DFT results

r2SCAN meta-GGA run on LiY3SiSe6S (P21) finished: optical permittivity ε_opt = 7.46
r2SCAN meta-GGA run on LiPt3Hg2H (P4/mmm) finished: V/N = 14.3 Å³/atom
GGA-PBEsol run on Mg2Cd (I4/mmm) finished: V/N = 21.4 Å³/atom
r2SCAN meta-GGA run on rhombohedral NaAsF6 (R-3) (remark: without LO-TO splitting) finished: highest-frequency Γ mode without LO–TO splitting = 685 cm-1
rev-vdW-DF2 run on KAsS2 (Pc) finished: ΔH_f = -0.69 eV atom⁻¹
r2SCAN meta-GGA run on HfCo2Si2 (I4/mmm) finished: spectral width of the hyperbolic region = 0.00 eV, chroma in the L*a*b* color space = 4, color coordinate L* = 73, redness (a*) = 1, CIE b* = 4, plasma energy (minimum over polarisation directions) = 3.77 eV
r2SCAN+rVV10 run on LiAs3O4Cl2 (Cc) finished: D_calc = 3.68 g/cm3, ΔE vs. competing phases = 36 meV atom⁻¹, cohesive energy (E_coh) = 3.86 eV atom⁻¹
r2SCAN meta-GGA run on Y6RuGa (P21/m) finished: net magnetic moment μ = 0.11 μB/atom
r2SCAN meta-GGA run on NaScO2 (I41/amd) finished: CBM effective mass = 0.81 m₀
r2SCAN meta-GGA run on YInS2 (R-3m) finished: D_calc = 4.32 g/cm3, ΔE vs. competing phases = 58 meV atom⁻¹, cohesive energy (E_coh) = 4.73 eV atom⁻¹
r2SCAN meta-GGA run on MoNi2B (Pnma) (remark: the magnetic order is undecided) finished: net magnetic moment μ = 0.09 μB/atom
r2SCAN+rVV10 run on Cs2BiInBr6 (I4/m) finished: D_calc = 4.51 g/cm3, ΔE vs. competing phases = 65 meV atom⁻¹, cohesive energy (E_coh) = 2.90 eV atom⁻¹
r2SCAN, from the Fermi surface run on GaTi4N3 (P63/mmc) finished: mean free-carrier plasma frequency ω_pl = 1.76 eV
HSE06 hybrid DFT run on ordered Na2.5Li0.5BP2 (P21) finished: theoretical E_g^dir = 2.65 eV
r2SCAN meta-GGA run on LiLuSn2 (Cmcm) finished: net magnetic moment μ = 0.00 μB/atom
r2SCAN meta-GGA run on Li2CuSiP (Pmm2) finished: V/N = 17.5 Å³/atom